First-principles data

We ran HSE06 on a vacancy of Mo in free-standing monolayer MoS2 (2H) under 2% biaxial compression (remark: such values missed their lab check) and found that its transition level above valence band (-1/-2) is 2.28 eV, its transition level below conduction band (-1/-2) is 0.22 eV and its transition level relative to the vacuum level (-1/-2) is -4.00 eV. When Cr_Y in yttrium aluminum nitride YAl3N4 (No. 8) (an ordered alloy) is calculated with G0W0@r²SCAN + r²SCAN relaxation energies (remark: less sure for a partly filled d or f shell; a charge may not be stable; an unsure finite-size correction; the carriers may be the host's own; the host's gap may be too narrow; not converged with the cell's size; not checked against measurements), the transition level above valence band (+3/+2) is 0.19 eV.